Calculated properties

We ran r2SCAN+rVV10 on atomic Br on H/Si(100)-(2×1) with a single H bonded to every dimer atom (surface coverage 0.85 /nm²) (remark: a bond of the surface opens) and found that its deformation energy of the surface is 2.47 eV, its interaction energy of the deformed adsorbate and surface is -3.98 eV, its nonlocal dispersion term of the adsorption energy is -0.15 eV, its zero-point energy change on adsorption is 0.02 eV and its highest harmonic wavenumber of the adsorbate is 136 cm-1.
We ran r2SCAN+rVV10 on Zn-substituted wurtzite AlN, 6.25% on cation sites, with 2.08% of N sites vacant to compensate (stress-free, one Al45Zn3N47 SQS, homogeneous ferroelectric reversal along the path through the layered-hexagonal nonpolar reference) (remark: not checked against measurements) and found that its switching barrier is 194.0 meV per formula unit and its energy of the reversed state relative to the start, with the dopants left in place is 2.5 meV per formula unit.
We ran HSE06 ΔSCF on a Ge atom (bonded to 2 Si at 2.38 to 2.39 Å and 2 Ge at 2.43 to 2.44 Å; 8.7 Å into the Si0.75Ge0.25 from the interface) in a stack of SiO2/Si0.75Ge0.25(110) strained to Si (remark: atoms' shifts narrowly missed their lab check; one small model of the interface) and found that its core-level Ge 2p binding-energy shift (relative to the mean line inside the Si0.75Ge0.25) is 0.03 eV.
We ran harmonic transition-state theory on RPBE//rev-vdW-DF2 on the MoH* + H* → Mo* + H2* step on the Si-terminated (112) facet of tetragonal MoSi2 (remark: probably too high; only an estimate, as no saddle converged) and found that its log10 of the forward rate constant in s⁻¹ (200 °C, per site at unit coverages) is 6.5, its log10 of the forward rate constant in s⁻¹ (300 °C, per site at unit coverages) is 8.1, its log10 of the forward rate constant in s⁻¹ (400 °C, per site at unit coverages) is 9.3 and its log10 of the backward rate constant in s⁻¹ (300 °C, per site at unit coverages) is 11.8.
We ran PBEsol ΔSCF on r2SCAN geometries on the Si vacancy in beta-trisilicon tetranitride (charge -2, on the N site with 3 Si at 1.73 Å, atom: N with 1 N at 1.52 Å and 2 Si at 1.72 to 1.77 Å, part of the defect) (remark: such values missed their lab check) and found that its core-level N 1s binding-energy shift (relative to the mean over N's sites in the perfect crystal) is 0.16 eV.
We ran r2SCAN+rVV10 on an F atom (bonded to Zn and In of the surface) of reacted HF (split into F (on In and Zn) and H (on O)) on bare amorphous InGaZnO4 (coverage 0.86 per nm²) (remark: one small patch, and a learned potential made the glass; other products may be lower) and found that its bond length F-Zn (to the surface) is 2.06 Å, its bond length F-In (to the surface) is 2.13 Å and its height above the adsorbate-free surface's top heavy atom is -2.3 Å.
We ran scalar-relativistic MP2 on an isolated neutral K–I atom pair (lowest-energy state found, with respect to the isolated atoms) (remark: not checked against measurements) and found that its interaction energy (2.6 Å apart) is -2.925 eV.
We ran rev-vdW-DF2 on the Al(N(CH3)2)F2 adspecies on (110)-oriented, aluminum-terminated gamma TiAl and found that its shortest bond from adsorbate Al to surface Al is 2.77 Å, its shortest bond from adsorbate Al to surface Ti is 2.80 Å, its shortest bond from adsorbate N to surface Al is 2.01 Å, its shortest bond from adsorbate F to surface Al is 1.89 Å, its Al-N bond length within the adsorbate is 1.97 Å and its C-N bond length within the adsorbate is 1.48 Å.
When the N vacancy in gallium(III) nitride (charge 0, spin 1/2, about Cs symmetry, nucleus: N with 4 Ga at 1.94 to 1.95 Å, 3.82 Å from the atom with the most spin, mean of 2 alike) is calculated with HSE06, the principal ¹⁴N hyperfine value (smallest in size) is 19.2 MHz, the principal ¹⁴N hyperfine value (middle in size) is 19.3 MHz, the principal ¹⁴N hyperfine value (largest in size) is 24.3 MHz and the core-polarization part of the isotropic ¹⁴N hyperfine coupling is -1.29 MHz.
We ran r2SCAN+rVV10 on one Cu adatom on the Mo(110) surface biaxially compressed by 3% (remark: this method missed its lab check on metal adatoms) and found that its adsorption energy from the free atom (negative if bound) is -3.738 eV.
When the aqueous cleavage of the Ge-H bond of Ge(GeH3)2(OH)-H (a cluster model of germanium) by F⁻ (3 further explicit waters, etchant at 1 mol/L, direct path with no adduct) is calculated with PBE0-D3(BJ)/SMD//B3LYP-D4 (remark: this method missed its lab check; rough, as its top isn't a saddle; ωB97M-V's barriers for Ge and SiGe are far above those from measured etch rates), the Gibbs energy barrier at 25 °C (largest rise from the reactants or any minimum reached first) is 145.3 kJ/mol and the log10 of the Eyring rate per bond in s⁻¹ (25 °C, 1 mol/L of etchant) is -12.7.
When layered hexagonal (held flat) Al0.67Sc0.33N with La on 2.08% of the cation sites (stress-free, one quasi-random Al31Sc16LaN48 cell) is calculated with HSE06 on r2SCAN+rVV10 geometries (remark: not checked against measurements), the energy relative to the wurtzite phase is 98.4 meV per formula unit.
When an H atom (neighbours Ga at 1.64 Å (which has 3 O), Zn at 1.68 Å (3 O); nearest O at 2.62 and 2.64 Å) at an O vacancy holding two H (charge +2; as one H on metal and a hydroxyl; the missing O was bonded to 1 In, 1 Ga and 1 Zn; nearest metals Zn at 1.7 Å, Ga at 2.0 Å, In at 2.8 Å, Zn at 3.3 Å and Zn at 3.3 Å) in amorphous In-Ga-Zn-O (In:Ga:Zn = 5:1:6) is calculated with r2SCAN (remark: such values missed their lab check, which had only other elements; a learned potential made the glass), the quadrupole coupling C_Q of ²H is 0.085 MHz and the field-gradient asymmetry η is 0.24.
We ran LAK + defect scattering theory on a F interstitial defect in Al3Ru2 (space group I4/mmm) (remark: not checked against measurements) and found that its residual resistivity in the dilute limit (averaged over directions) is 42.8 μΩ cm per at.%.
When Si on As's site next to a vacancy of As in zinc-blende GaAs (space group F-43m) (charge 0, atom: As with 4 Ga at 2.40 to 2.48 Å, 4.1 Å from the defect) is calculated with r2SCAN ΔSCF (remark: such values missed their lab check; one k-point can split like atoms by about 0.3 eV), the core-level As 3d binding-energy shift (relative to the perfect crystal) is 0.19 eV, the initial-state part of the As 3d shift (relative to the perfect crystal) is 0.21 eV and the final-state (screening) part of the As 3d shift (relative to the perfect crystal) is -0.02 eV.
We ran r2SCAN on the Si vacancy in trinickel silicide (space group Pm-3m) and found that its relaxation volume (128-site supercell) is -2.5 Å³.